Computed values

Ca₄AgAs (space group P2/m) by r2SCAN+SOC → density of electronic states g(E) within roughly 0.2 eV on either side of the Fermi level 0.508 states/eV per atom
Y₂CuAu (space group Fm3̄m), on the lattice of Y2CuGa by HSE → density of electronic states g(E) within roughly 0.2 eV on either side of the Fermi level 0.409 states/eV per atom, mean carrier speed at the Fermi energy 6.238 10⁵ m/s
MgNi₂Al (space group P4/mmm), on the lattice of MgPt2Al by r2SCAN+rVV10 → density of electronic states g(E) within roughly 0.2 eV on either side of the Fermi level 0.538 states/eV per atom, mean carrier speed at the Fermi energy 4.448 10⁵ m/s, direction-averaged ωp 5.344 eV, basal-plane Drude plasma energy ħω_p 5.094 eV, ħω_p,c 5.812 eV, ρ0λ averaged over transport directions 10.23 10⁻¹⁶ Ω m²
BaPd₂Sb (space group R3̄m) by revTPSS → density of electronic states g(E) within roughly 0.2 eV on either side of the Fermi level 0.502 states/eV per atom, mean carrier speed at the Fermi energy 5.276 10⁵ m/s
TaRu₅Si₄ (space group P4/mmm), at 2 GPa by r2SCAN+SOC → density of electronic states g(E) within roughly 0.2 eV on either side of the Fermi level 0.344 states/eV per atom
ZrTiPdIn (space group P4mm) by HSEsol → density of electronic states g(E) within roughly 0.2 eV on either side of the Fermi level 0.729 states/eV per atom
VRuCoSi₃ (space group R3m), +2% biaxial strain in the (0001) plane by HISS → density of electronic states g(E) within roughly 0.2 eV on either side of the Fermi level 0.338 states/eV per atom, total energy per atom referenced to zero strain 11.67 meV per atom, mean in-plane stress σ∥ (positive = tensile) 6.706 GPa
RbRaF₆ (space group Pm3̄) by r²SCAN → density of electronic states g(E) within roughly 0.2 eV on either side of the Fermi level 1.355 states/eV per atom
HfNbPd (space group P4/nmm), on the lattice of HfNbAg by HSE → density of electronic states g(E) within roughly 0.2 eV on either side of the Fermi level 0.673 states/eV per atom
LaSc₂Cu (space group P4mm) by WC → density of electronic states g(E) within roughly 0.2 eV on either side of the Fermi level 1.659 states/eV per atom, mean carrier speed at the Fermi energy 2.050 10⁵ m/s
In₂Mg (space group I4/mcm) by HSE → density of electronic states g(E) within roughly 0.2 eV on either side of the Fermi level 0.392 states/eV per atom
PdNiIn₂ (space group P4/mmm) by GGA-PBEsol → density of electronic states g(E) within roughly 0.2 eV on either side of the Fermi level 0.378 states/eV per atom, mean carrier speed at the Fermi energy 8.173 10⁵ m/s, Voigt–Reuss–Hill shear modulus 39.73 GPa, aggregate Young's modulus Y (VRH) 108.8 GPa, C11 165.6 GPa, C12 121.8 GPa
Ti₄GeC₂S (space group P6̄m2), on the lattice of Hf4GeC2S by rMS-RPBEl → density of electronic states g(E) within roughly 0.2 eV on either side of the Fermi level 0.489 states/eV per atom
BaAuGa₃ (space group I4mm) by r2SCAN+rVV10 → density of electronic states g(E) within roughly 0.2 eV on either side of the Fermi level 0.391 states/eV per atom
In₄NAs₃ (space group P3m1), at 1.5 GPa by TM → density of electronic states g(E) within roughly 0.2 eV on either side of the Fermi level 0.092 states/eV per atom
NbRhPtCu (space group I-4m2) by HSE → density of electronic states g(E) within roughly 0.2 eV on either side of the Fermi level 0.341 states/eV per atom, mean carrier speed at the Fermi energy 6.941 10⁵ m/s
Sc₂BiS₄ (space group C2/m) by r²SCAN → density of electronic states g(E) within roughly 0.2 eV on either side of the Fermi level 0.142 states/eV per atom
TiPdAu (space group I4mm) by DFT-LDA → density of electronic states g(E) within roughly 0.2 eV on either side of the Fermi level 0.511 states/eV per atom, mean carrier speed at the Fermi energy 3.696 10⁵ m/s
Ge₂C (space group I4̄m2) by rSCAN → density of electronic states g(E) within roughly 0.2 eV on either side of the Fermi level 0.027 states/eV per atom
BaHfBi₂ (space group R3̄m), +1% biaxial strain in the (0001) plane by GGA-PBEsol → density of electronic states g(E) within roughly 0.2 eV on either side of the Fermi level 0.249 states/eV per atom, mean carrier speed at the Fermi energy 5.701 10⁵ m/s, total energy per atom referenced to zero strain 1.293 meV per atom, mean in-plane stress σ∥ (positive = tensile) 0.596 GPa
β-nickel monoaluminide, +1% uniaxial strain along [110] by WC → density of electronic states g(E) within roughly 0.2 eV on either side of the Fermi level 0.417 states/eV per atom, mean carrier speed at the Fermi energy 6.968 10⁵ m/s
Sc₃Ir₂In (space group P4/mmm) by DFT-LDA → density of electronic states g(E) within roughly 0.2 eV on either side of the Fermi level 0.408 states/eV per atom
AlTi (space group Cmme) by GGA-PBEsol (remark: doubtful: it relaxed to a cell whose proportions differ from the given one's by over 8%) → density of electronic states g(E) within roughly 0.2 eV on either side of the Fermi level 0.924 states/eV per atom, mean carrier speed at the Fermi energy 2.660 10⁵ m/s, direction-averaged ωp 4.383 eV, basal-plane Drude plasma energy ħω_p 4.431 eV, ħω_p,c 4.284 eV, ρ0λ averaged over transport directions 10.59 10⁻¹⁶ Ω m²
Ba₂Sb (space group I4/mmm) by HSE03 (remark: doubtful) → density of electronic states g(E) within roughly 0.2 eV on either side of the Fermi level 0.447 states/eV per atom